Al-terminated θ-CuAl2(001)/N-terminated TaN(0001) (WC type) coincidence interface with Co on the Cu site, most stable site, one solute atom per 1.08 nm², matched at 3:15 surface cells, rotated by 15°, TaN strained by 0.1% and -3.7% | r²SCAN (remark: an idealized interface, with no sites tried inside the TaN) | d_min(Co-Al) at the Co solute 2.44 Å | d_min(Co-Cu) at the Co solute 2.67 Å | net atomic charge of the Co solute (Bader) -3.05 e | on-site moment of the Co solute by Hirshfeld population analysis 0.00 Bohr magnetons | cobalt solute atomic volume from Voronoi analysis 12.4 Å^3